At the AM05 level, a (100) slab of InGaAs2 in P-4m2 (18.7 Å thick film) shows a calculated Eg^dir of 0.492 eV. Experimentally, bulk Ga0.5In0.5As (alloy, F-43m) has a band gap of 0.75 eV. At the r2SCAN+rVV10 level, a (100) slab of Y4ZnGa3 in Imm2 (6.0 Å thick film) shows a specific surface energy of 1.43 J/m². According to SCAN+rVV10, Pb2TiRuO6 in Pm (remark: doubtful: the cell and its end members may not have kept one structure) has a mixing energy relative to PbRuO3 and PbTiO3 in the P21/m structure of 27.99 meV/atom. According to PET-OMAD-S (machine-learned potential), a neutral Va_Te center (site 4 of 4) in Hf2NbSe2Te4 in P3m1 (36-atom supercell, referenced to the pure elements) (remark: doubtful: it includes the strain energy of another functional's geometry) has a formation energy E_f of 2.92 eV. According to r2SCAN, Co3AlSi5 in C2/c has a formation energy from the elements of -0.39 eV per atom. According to r2SCAN, Ge substituting for Co in a sheet of CoAlCl6 (1 in 4) has a thickness between the outermost atoms of 2.731 Å and a ⟨d⟩ from the doped site to its 6 NNs of 2.311 Å. At the PBEsol level, a (110) slab of Fr4HfTe4 in I-42m (10.9 Å thick film) shows a specific surface energy of 0.18 J/m². According to PBEsol+SOC, a (110) slab of MnFeNiGa in F-43m (4.0 Å thick film) has an electron work function of 4.41 eV.